PBEsol predicts that a neutral Rh-on-P antisite in La3Rh9P2 [P-3m1] (28-atom cell) has an average DOS within approximately ±0.4 eV of the Fermi level of 0.829 states/eV per atom.

GAM gives substitutional Si on the Al site (site 3 of 3) in Al4Pd3Ca2Ge [P-4m2] (Si doping level: 25%) an average DOS within approximately ±0.4 eV of the Fermi level of 0.446 states/eV per atom.

N12 predicts that Sn substituting for Cr in L12 CrPt3 [Pm-3m] (1 in 8) has an average DOS within approximately ±0.4 eV of the Fermi level of 1.121 states/eV per atom, a near-EF spin polarization of 55.20 % and a maximum spin magnetic moment on a single atom of 2.689 μB.

LAK gives Cu10MoV [C2/m] an average DOS within approximately ±0.4 eV of the Fermi level of 0.499 states/eV per atom, a near-EF spin polarization of -8.06 % and a maximum spin magnetic moment on a single atom of 2.099 μB.

BEEF-vdW gives a neutral Ni-site vacancy (next to 8 Fe and 4 Ni) in Ni3Fe5Mn2 [P2/m] (periodic cell with 40 atoms) an average DOS within approximately ±0.4 eV of the Fermi level of 1.149 states/eV per atom, a near-EF spin polarization of -30.80 %, a total spin magnetic moment of the cell of 84.94 μB and a maximum spin magnetic moment on a single atom of 3.043 μB.

PBEsol predicts that Ti2IrGe2 [C2/m] has an average DOS within approximately ±0.4 eV of the Fermi level of 0.657 states/eV per atom.

r2SCAN predicts that a neutral Ir-site vacancy in Ga6RhIr2 [P-3m1] (periodic cell with 36 atoms) has an average DOS within approximately ±0.4 eV of the Fermi level of 0.406 states/eV per atom.

HISS predicts that substitutional N on the O site (next to 4 Ga) in Ga5CuO8 [F-43m] (1 in every 16 substituted) has an average DOS within approximately ±0.4 eV of the Fermi level of 0.001 states/eV per atom, a total spin magnetic moment of the cell of 1 μB and a maximum spin magnetic moment on a single atom of 0.819 μB.

r2SCAN predicts that a neutral La-site vacancy in Al3LaSi [I4mm] (periodic cell with 25 atoms) has an average DOS within approximately ±0.4 eV of the Fermi level of 0.421 states/eV per atom.

LDA predicts that a neutral Cs-site vacancy in MoCs2Br6 [Fm-3m] (periodic cell with 36 atoms) has an average DOS within approximately ±0.4 eV of the Fermi level of 0.463 states/eV per atom, a near-EF spin polarization of 91.73 %, a total spin magnetic moment of the cell of 6.998 μB and a maximum spin magnetic moment on a single atom of 1.485 μB.

HSE06 predicts that a neutral Sn vacancy (next to 4 Au and 2 Cu) in Au2Cu3InSn6 [Cm] (36-atom cell) has an average DOS within approximately ±0.4 eV of the Fermi level of 0.303 states/eV per atom.

r2SCAN predicts that α-Sn has an average DOS within approximately ±0.4 eV of the Fermi level of 0.060 states/eV per atom.

r2SCAN+SOC gives In3PSb2 [P-3m1] an average DOS within approximately ±0.4 eV of the Fermi level of 0.459 states/eV per atom.

r2SCAN gives a neutral Pd-site vacancy (next to 1 Au, 8 Pd and 3 Sb) in AuPd6Sb2 [C2/m] (periodic cell with 36 atoms) an average DOS within approximately ±0.4 eV of the Fermi level of 0.432 states/eV per atom.

rev-vdW-DF2 gives substitutional Ag on the Cu site (site 1 of 4) in Cu4Ni3 [R3m] (Ag doping level: 25%) an average DOS within approximately ±0.4 eV of the Fermi level of 0.964 states/eV per atom, a near-EF spin polarization of -25.06 %, a total spin magnetic moment of the cell of 0.727 μB and a maximum spin magnetic moment on a single atom of 0.460 μB.

PBEsol gives substitutional Cd on the In site in In2Sc6O [Fm-3m] (1 in every 8 substituted) an average DOS within approximately ±0.4 eV of the Fermi level of 0.994 states/eV per atom.

r2SCAN gives substitutional Ca on the In site in B1 InP (1 in every 16 substituted) an average DOS within approximately ±0.4 eV of the Fermi level of 0.466 states/eV per atom.

r2SCAN+D3(BJ)-ATM gives AlAg2BaSe4 [I222] an average DOS within approximately ±0.4 eV of the Fermi level of 0.306 states/eV per atom.

HSE06 predicts that BiRhCa [Pnma] has an average DOS within approximately ±0.4 eV of the Fermi level of 0.453 states/eV per atom.

r2SCAN-L gives CuCo2Mo [I4/mmm] an average DOS within approximately ±0.4 eV of the Fermi level of 0.749 states/eV per atom.

r2SCAN predicts that ordered W0.2Mo0.8N [P-6m2] has an average DOS within approximately ±0.4 eV of the Fermi level of 0.559 states/eV per atom.

HSE06 gives substitutional Ti on the Y site (site 3 of 3) in ordered Mg0.5Zn1.5Y [P-3m1] (1 in every 12 substituted) an average DOS within approximately ±0.4 eV of the Fermi level of 0.423 states/eV per atom.

PBEsol predicts that substitutional vanadium on the Hf site (site 2 of 2) in Ti3ZrHf2N6 [P3m1] (1 in every 8 substituted) (remark: doubtful: the average over energy may be far from the value at the Fermi level itself, and can even change the other way) has an average DOS within approximately ±0.4 eV of the Fermi level of 0.339 states/eV per atom.

r2SCAN gives Li substituting for Pd (12-fold site) in Pd5InGe [P4/mmm] (1 in 20) an average DOS within approximately ±0.4 eV of the Fermi level of 0.268 states/eV per atom.